DFT results

DFT-PBEsol predicts that Ga1 Mn2 Si1 (P4/mmm, no. 123) (at the lattice parameters of Mn2AlSi) (remark: without LO-TO splitting) has a top zone-centre optical mode of 331 cm-1. DFT-HSE06 gives La2Cu (I4/mcm) (remark: without LO-TO splitting) a top zone-centre optical mode of 118 cm-1. DFT-HSE06 gives Cd2Ge2AsP3 (C2) (remark: without LO-TO splitting) a top zone-centre optical mode of 385 cm-1. PET-OMat-S (machine-learned potential) predicts that Ca1 Li2 Sb2 Zn1 (P-4m2, no. 115) (remark: without LO-TO splitting) has a top zone-centre optical mode of 329 cm-1.